[r2SCAN+rVV10] monoclinic Cd2Hg2MgSe5 (C2): G = 14 GPa, Young's modulus = 39 GPa
[GW (G0W0 from r2SCAN)] rhombohedral B6P (boron subphosphide) (R-3m): calculated band gap = 3.4 eV; vs observed: band gap 3.3 eV (boron carbide type, 300 K, indirect, E perpendicular to c, optical absorption)
[r2SCAN+rVV10] tetragonal AlGaBaSe4 (P4/nbm): closest approach in energy of the next band to the lowest conduction band in the vicinity of the CBM = 1.75 eV, electron effective mass in the lightest direction = 0.24 mₑ, electron effective mass in the heaviest direction = 0.43 mₑ, absolute CBM offset between spin channels = 0.00 eV, interband spacing to the next-higher band at the electron band edge = 1.95 eV, minimum splitting between the top two valence bands near the VBM = 0.00 eV
[r2SCAN] Zr4CuAl (I422), (211) surface: specific surface energy = 1.8 J m⁻²
[r2SCAN] triclinic ordered Hf0.5Zr0.5O2 (P-1) (remark: without LO-TO splitting): highest optical phonon frequency at Γ = 759 cm-1
[HSE06] tetragonal NbCs2SCl5 (I4mm): calculated band gap = 3.0 eV
[r2SCAN] wolframite-type scandium niobate (P2/c): Debye sound velocity = 4.20 km s⁻¹, fastest elastic wave speed in any crystal direction = 8.53 km s⁻¹, slowest speed of sound in any crystal direction = 2.83 km s⁻¹, polycrystalline acoustic impedance = 36.1 MRayl, κ_min (Cahill, 300 K) = 1.28 W m-1 K-1
[r2SCAN] cubic BeZn3Te4 (P-43m), (110)-oriented surface: specific surface energy = 0.3 J m⁻²